Formula	Space group	Functional	Result
MgAu2Al	Fm-3m, no. 225	PBEsol	theoretical density 11.16 g/cm³; average nearest-neighbor distance 2.781 Å; lattice parameter a 6.423 Å; avg. NN distance at the Mg site (8 neighbors) 2.781 Å
Ba4CoCuSi6	Fmm2, no. 42	PBEsol	theoretical density 4.836 g/cm³; average nearest-neighbor distance 2.676 Å; lattice parameter a 8.210 Å; b lattice parameter 9.893 Å; lattice constant c 14.21 Å; avg. NN distance at the Co site (3 neighbors) 2.272 Å
Ta6Zr6PdPt3	R3, no. 146	r2SCAN	theoretical density 12.98 g/cm³; average nearest-neighbor distance 2.717 Å; lattice parameter a 7.495 Å; lattice constant c 18.35 Å; avg. NN distance at the Zr site (14 neighbors) 3.084 Å
MoW6Al	P4/mmm, no. 123	r2SCAN	theoretical density 16.15 g/cm³; average nearest-neighbor distance 2.727 Å; lattice parameter a 4.443 Å; lattice constant c 6.388 Å; avg. NN distance at the Mo site (8 neighbors) 2.718 Å